LAK on r2SCAN geometries predicts that a Ga atom (bonded to 4 O; 3.92 Å from the defect) at interstitial H (charge -1; as a hydroxyl; nearest metals Zn at 2.3 Å, Ga at 2.5 Å, Zn at 2.8 Å, Ga at 2.9 Å and Ga at 3.2 Å) in InGaZnO4 (amorphous) (remark: such values missed their lab check; a learned potential made the glass; it may ionize in a larger cell; metals trap two of the electrons, and in HSE06 such forms are almost never as stable as charge +1; includes a lasting rearrangement of the glass) has a C_Q (e²qQ/h) of ⁷¹Ga of 20.2 MHz.